{"compound": "clean (001) surface of C54-type TiSi2", "system": "H2 adsorbed on a full inhibitor layer of aniline (bound by aniline → C6H6N* + H*; 4.5 per nm²), 1.57 nm² supercell, gas pressure 10 Pa", "method": "transition-state theory on r2SCAN+rVV10", "remark": "this method missed its lab check on layers' densities and losses; the slab has a lower form", "base-10 logarithm of the equilibrium fractional coverage of the intact adsorbate at 250 °C, without reactions": -9.0}